An ultrathin sheet of In2Te3 was studied in PBE, where its conduction band minimum below the vacuum level equals 4.2 eV.
Within PBEsol, BaCrO2 [P4/mmm] (-1% biaxial strain in the (001) plane) is found to have a largest local spin magnetic moment μ_spin of 2.944 μB.
Within HSE06@PBE, KCsGe2Br6 [Pm, #6] (uniaxially strained by -3% along [100]) is found to have a calculated lowest direct bandgap of 3.962 eV.
FeNO4 [Cmcm, #63] was studied in PBE+U, where its net magnetization equals 0.0 Bohr magnetons per atom.
w-BN [P63mc] (+2% biaxial strain in the (11-20) plane) was studied in HSE06@PBE, where its calculated bandgap equals 6.5 eV. As measured, unstrained BN (hexagonal (α-BN), P63/mmc) has a band gap of 6.0 eV (approximate).
Within PET-MAD-S 1.6+D3(BJ) (machine-learned potential), TiNF [F-43m, #216] (same cell size and shape as HfNF) (remark: without LO-TO splitting) is found to have an ω_max(Γ) of 447 cm-1.
Within PET-MAD-S 1.6 (machine-learned potential), HfSnO4 [R-3m] (at 5 GPa) is found to have an atomic volume of 11 A^3/atom.
Ca4PSbO [I4mm] was studied in PBE+D3(BJ), where its atomic volume equals 23 A^3/atom.